{"compound": "IrKS2", "space_group": "R3m", "method": "SevenNet-l3i5 (machine-learned potential)", "shear modulus (Hill average) [GPa]": 25.36, "Young's modulus (Hill average) [GPa]": 67.14, "elastic constant C11 [GPa]": 112.7, "elastic constant C12 [GPa]": 58.35, "elastic constant C13 [GPa]": 33.36, "elastic constant C33 [GPa]": 101.7}
{"compound": "Zn5Ag4Pd", "space_group": "P4/mmm", "method": "mBEEF", "remark": "doubtful: it includes the strain energy of another functional's geometry", "formation energy [eV per atom]": -0.15}
{"compound": "Ba2Se3", "space_group": "I41md", "method": "HSE06 hybrid DFT", "calculated smallest direct gap [eV]": 1.654}
{"compound": "RhW", "space_group": "P4/mmm", "method": "r2SCAN meta-GGA", "volume [Å³ per atom]": 14.7}
{"compound": "Ga4In2PSb5", "space_group": "P3m1", "system": "neutral antimony vacancy (site 5 of 5), 48-atom supercell", "method": "PBEsol0", "remark": "doubtful", "calculated widest gap near the Fermi level [eV]": 0.523, "calculated gap between filled and empty levels [eV]": 0.000, "net spin moment of the cell [μB]": 0.000, "largest spin moment on one atom [μB]": 0.000}
{"compound": "SnIn3Ag10Sb2", "space_group": "Pm", "system": "neutral silver vacancy (site 1 of 10), pure-element reservoirs, 32-atom supercell", "method": "SevenNet-0 (machine-learned potential)", "formation energy [eV]": 0.35}
{"compound": "In3Pt12Fe", "space_group": "P4/mmm", "system": "neutral antisite indium on the platinum sublattice (site 5 of 5), pure-element reservoirs, 32-atom supercell", "method": "DFT (PBEsol)", "formation energy [eV]": -0.49}
{"compound": "Al3Cu7Pd2", "space_group": "Imm2", "method": "r2SCAN meta-GGA", "calculated band gap [eV]": 0.00}
{"compound": "TaLa2N3O(100) surface", "space_group": "Immm", "system": "t_film = 7.9 Å", "method": "HISS", "electron affinity [eV]": 1.27}
{"compound": "CrO2F2", "space_group": "P21/c", "system": "substitutional vanadium impurity at the chromium site, 1 in every 8 substituted", "method": "rVV10", "net spin moment of the cell [μB]": 1, "largest spin moment on one atom [μB]": 0.487}
{"compound": "CuAg4(110) surface", "space_group": "P4/mmm", "system": "t_film = 4.0 Å", "method": "DFT (PBEsol)", "work function [eV]": 4.39}
{"compound": "Ni2ErGe2", "space_group": "I4/mmm", "method": "DFT (PBEsol)", "remark": "doubtful", "density of states within about 0.2 eV of the Fermi level [states/eV per atom]": 1.712, "spin polarisation near the Fermi level [%]": -60.04}